At the rev-vdW-DF2//r2SCAN+rVV10 level, initially bare rutile SnO2(110), after adsorbing 4.7 HBr per nm² (1.29 nm² cell) (remark: sensitive to the slab's thickness) shows a vacuum-level shift ΔE_vac from the unmodified surface, with the slab-interior potential as reference of -0.79 eV.
At the HSE06//r2SCAN+rVV10 level, GaN(10-10) terminated by one F per top Ga and one H per top N, with 6.1 N/nm² substituted by 3 F apiece (0.99 nm² surface cell) shows a vacuum-level shift ΔE_vac from the unmodified surface, with the slab-interior potential as reference of 0.35 eV.
According to HSE06//r2SCAN+rVV10, initially bare 4H-SiC(11-20), after adsorbing 14.9 S per nm² (1.07 nm² cell) (remark: a rebuilt layer, which a real surface needn't reach; r2SCAN+rVV10 missed its lab check on level shifts) has a vacuum-level shift ΔE_vac from the unmodified surface, with the slab-interior potential as reference of 0.53 eV.
At the HSE06//r2SCAN+rVV10 level, 5.8 HF nm⁻² on initially bare hexagonal La2O3(0001) (1.20 nm² surface cell) (remark: a rebuilt layer, which a real surface needn't reach) shows a vacuum-level shift ΔE_vac from the unmodified surface, with the slab-interior potential as reference of -1.53 eV.
At the rev-vdW-DF2//r2SCAN+rVV10 level, the initially clean β-Si3N4(10-10) surface after adsorption of 2.3 HBr molecules per nm² (1.32 nm² surface cell) (remark: a rebuilt layer, which a real surface needn't reach) shows a vacuum-level shift ΔE_vac from the unmodified surface, with the slab-interior potential as reference of -0.48 eV.
At the RPBE//r2SCAN+rVV10 level, initially bare monoclinic HfO2(-111), after adsorbing 1.5 HBr per nm² (1.31 nm² cell) shows a vacuum-level shift ΔE_vac from the unmodified surface, with the slab-interior potential as reference of 0.28 eV.
According to HSE06//r2SCAN+rVV10, the (111) surface of cubic bixbyite Y2O3, initially clean, following adsorption of 9.3 HCl nm⁻² (1.94 nm² surface cell) (remark: a rebuilt layer, which a real surface needn't reach) has a vacuum-level shift ΔE_vac from the unmodified surface, with the slab-interior potential as reference of 1.55 eV.
According to rev-vdW-DF2//r2SCAN+rVV10, the initially bare rutile GeO2(110) surface at HF coverage of 5.6 nm⁻² (1.07 nm² surface cell) (remark: sensitive to the slab's thickness) has a vacuum-level shift ΔE_vac from the unmodified surface, with the slab-interior potential as reference of -0.19 eV.
At the RPBE//r2SCAN+rVV10 level, initially bare Si(100), with buckled dimers (p(2×2)), after adsorbing 10.2 I per nm² (1.18 nm² cell) (remark: a rebuilt layer, which a real surface needn't reach; r2SCAN+rVV10 missed its lab check on level shifts) shows a vacuum-level shift ΔE_vac from the unmodified surface, with the slab-interior potential as reference of 0.20 eV.
According to rev-vdW-DF2//r2SCAN+rVV10, Br/InP(110) with 10.9 Br atoms nm⁻² adsorbed on the originally clean surface (1.47 nm² surface cell) (remark: a rebuilt layer, which a real surface needn't reach; r2SCAN+rVV10 missed its lab check on level shifts) has a vacuum-level shift ΔE_vac from the unmodified surface, with the slab-interior potential as reference of 1.24 eV.
According to r2SCAN+rVV10, the fluorinated β-Ga2O3 (010) surface in reconstructed form, terminal and bridging F present, with 2.2 O per nm² replaced by 2 F each (1.37 nm² surface cell) (remark: a rebuilt layer, which a real surface needn't reach) has a vacuum-level shift ΔE_vac from the unmodified surface, with the slab-interior potential as reference of -0.18 eV.
At the r2SCAN+rVV10 level, AlN(10-10) terminated by one F per top Al and one H per top N, with 4.3 N/nm² substituted by 3 F apiece (0.93 nm² surface cell) (remark: a rebuilt layer, which a real surface needn't reach) shows a vacuum-level shift ΔE_vac from the unmodified surface, with the slab-interior potential as reference of 0.25 eV.